Simulation summary

At the r²SCAN level, La5Y6Sc (C2/m, #12) shows an average partial charge on lanthanum by Bader partitioning of -0.10 e, an average partial charge on yttrium by Bader partitioning of 0.15 e and an average partial charge on scandium by Bader partitioning of -0.36 e.

According to r2SCAN+rVV10, RbCuScSe3 (P2_1/m, #11) has an average partial charge on rubidium by Bader partitioning of 0.81 e, an average partial charge on copper by Bader partitioning of 0.42 e, an average partial charge on scandium by Bader partitioning of 1.78 e and an average partial charge on selenium by Bader partitioning of -1.00 e.